Calculated properties

According to r²SCAN, rhombohedral Sn₂NiSr (space group R-3m) has an average QTAIM charge of Sr of 1.35 e, an average QTAIM charge of Ni of -0.53 e and an average QTAIM charge of Sn of -0.41 e.
According to r²SCAN, tetragonal SnNi₉Cr₂ (space group P4/mmm) has a real part ε1 of the complex permittivity for 633 nm light of -12 and a dielectric loss factor ε″ at 633 nm wavelength of 29.